1. SnTeS4, Bi substituting for Sn in a sheet, 1 in 12: HSE06 electron affinity 6.31 eV
2. trigonal Hf3Zr3CN5 (No. 156): MS-B86bl DOS near EF (about ±0.4 eV) 0.277 states/eV per atom
3. orthorhombic CaZnSe2 (No. 65): PBEsol formation energy per atom -1.11 eV atom⁻¹
4. rhombohedral Ga2SnI6 (No. 146), atomically thin sheet, layer count 4: LDA electron affinity 4.09 eV
5. Rb2MnSe2 (Ibam), Na substituting for Rb, 1 in 12: BEEF-vdW (remark: not the ground state; doubtful: it includes the strain energy of another functional's geometry) substitution energy 0.58 eV
6. monoclinic SbAsSSe2 (No. 8): rMS-RPBEl electron effective mass 0.19 m_0
7. triclinic Ca3Bi3As2PSeS2 (No. 1): r2SCAN reciprocal of the direction-averaged inverse hole effective mass 0.455 m_0, shear modulus (VRH average) 33.77 GPa, polycrystalline Young's modulus (Hill) 83.63 GPa, ΔH_mix relative to Ca3Bi3As2PS3 (Cm) and Ca3Bi3As2PSe3 (Cm) 2.106 meV/atom, Poisson's ratio (Hill) 0.238, isotropic aggregate VP 4.153 km/s
8. rhombohedral Co2Al3 (No. 166), (10-11) slab, 9.4 Å thick film: HSE06 calculated band gap 0.00 eV